Within r2SCAN+rVV10, rhombohedral LaAlO₃(011̄2) deposited on Pd(100) (remark: this method missed its lab check) is found to have a cross-plane DC dielectric constant of the film of 26.2.

BiOCl(001) deposited on Ta(110) was studied in r2SCAN+rVV10 (remark: this method missed its lab check), where its cross-plane DC dielectric constant of the film equals 11.8.

AlF₃(011̄2) deposited on bcc W(100) was studied in r2SCAN+rVV10 (remark: this method missed its lab check), where its cross-plane DC dielectric constant of the film equals 4.87.

Within r2SCAN+rVV10, AlF₃(101̄4) deposited on Pt(110) (remark: this method missed its lab check) is found to have a cross-plane DC dielectric constant of the film of 4.99.

Within r2SCAN+rVV10, P41212 SiO2(101) on monolayer MoSe2 (remark: this method missed its lab check) is found to have a cross-plane DC dielectric constant of the film of 4.09.

Within r2SCAN+rVV10, Si₂N₂O(110) deposited on NiSi(001) (remark: this method missed its lab check) is found to have a cross-plane DC dielectric constant of the film of 5.93.

Within r2SCAN+rVV10, AlGaN₂(010) deposited on TiC(100) (remark: this method missed its lab check) is found to have a cross-plane DC dielectric constant of the film of 8.78.

Within r2SCAN+rVV10, cubic HfO₂(111) deposited on monolayer HfS₂ (remark: it rests on a soft mode; this method missed its lab check) is found to have a cross-plane DC dielectric constant of the film of 33.4.

SrF₂(110) deposited on TiAl(110) was studied in r2SCAN+rVV10 (remark: this method missed its lab check), where its cross-plane DC dielectric constant of the film equals 6.44.

Within r2SCAN+rVV10, hexagonal BN(0001) deposited on Ag(111) (remark: this method missed its lab check) is found to have a cross-plane DC dielectric constant of the film of 3.23.

monoclinic HfO₂(101̄) deposited on Fe(110) was studied in r2SCAN+rVV10 (remark: this method missed its lab check), where its cross-plane DC dielectric constant of the film equals 16.2.

LaOCl(001) deposited on Ag(100) was studied in r2SCAN+rVV10 (remark: this method missed its lab check), where its cross-plane DC dielectric constant of the film equals 10.6.

orthorhombic SrZrO₃(010) deposited on WN(101̄0) was studied in r2SCAN+rVV10 (remark: it rests on a soft mode; this method missed its lab check), where its cross-plane DC dielectric constant of the film equals 34.7.

SrF₂(110) deposited on Ta(110) was studied in r2SCAN+rVV10 (remark: this method missed its lab check), where its cross-plane DC dielectric constant of the film equals 6.41.

Within r2SCAN+rVV10, Mg(OH)₂(0001) deposited on Fe(110) (remark: this method missed its lab check) is found to have a cross-plane DC dielectric constant of the film of 4.08.

Within r2SCAN+rVV10, cubic C(110) deposited on RuO₂(100), which rearranged (remark: this method missed its lab check) is found to have a cross-plane DC dielectric constant of the film of 5.91.

Within r2SCAN+rVV10, BaF₂(111) deposited on Pd(111) (remark: this method missed its lab check) is found to have a cross-plane DC dielectric constant of the film of 7.40.

Within r2SCAN+rVV10, R-3c LaAlO3(01-12) on Fm-3m Cu(100) (remark: this method missed its lab check) is found to have a cross-plane DC dielectric constant of the film of 26.1.

Within r2SCAN+rVV10, cubic ZrO₂(111) (distorted by relaxation) deposited on Ir(111) (remark: it rests on a soft mode; this method missed its lab check) is found to have a cross-plane DC dielectric constant of the film of 35.9.

Within r2SCAN+rVV10, hexagonal BN(0001) deposited on TiAl(101) (remark: this method missed its lab check) is found to have a cross-plane DC dielectric constant of the film of 3.27.

Within r2SCAN+rVV10, CaZrO₃(100) deposited on FeCo(110) (remark: this method missed its lab check) is found to have a cross-plane DC dielectric constant of the film of 27.9.

tetragonal ZrO₂(001) deposited on SrRuO₃(101) was studied in r2SCAN+rVV10 (remark: this method missed its lab check), where its cross-plane DC dielectric constant of the film equals 17.6.

P42/mnm MgF2(101) on Fm-3m Rh(111) was studied in r2SCAN+rVV10 (remark: this method missed its lab check), where its cross-plane DC dielectric constant of the film equals 4.81.

YF₃(010) deposited on RuO₂(100) was studied in r2SCAN+rVV10 (remark: this method missed its lab check), where its cross-plane DC dielectric constant of the film equals 8.95.

Within r2SCAN+rVV10, Lu₂O₃(110) deposited on Nb(110) (remark: carriers leaked into the film; this method missed its lab check) is found to have a cross-plane DC dielectric constant of the film of 12.4.

Within r2SCAN+rVV10, LiTaO₃(112̄0) deposited on Ni(100) (remark: it rests on a soft mode; this method missed its lab check) is found to have a cross-plane DC dielectric constant of the film of 51.5.

Within r2SCAN+rVV10, SrF₂(111) deposited on Ir(111) (remark: this method missed its lab check) is found to have a cross-plane DC dielectric constant of the film of 6.39.

Within r2SCAN+rVV10, La₂SiO₅(010) deposited on Mo(100) (remark: this method missed its lab check) is found to have a cross-plane DC dielectric constant of the film of 14.7.

YScO₃(100) deposited on NiSi₂(110) was studied in r2SCAN+rVV10 (remark: this method missed its lab check), where its cross-plane DC dielectric constant of the film equals 20.3.

Within r2SCAN+rVV10, AlGaN₂(100) deposited on WC(112̄0) (remark: this method missed its lab check) is found to have a cross-plane DC dielectric constant of the film of 8.75.

BaF₂(111) deposited on TaC(100) was studied in r2SCAN+rVV10 (remark: this method missed its lab check), where its cross-plane DC dielectric constant of the film equals 7.43.

YScO₃(001) deposited on FeCo(110) was studied in r2SCAN+rVV10 (remark: this method missed its lab check), where its cross-plane DC dielectric constant of the film equals 24.0.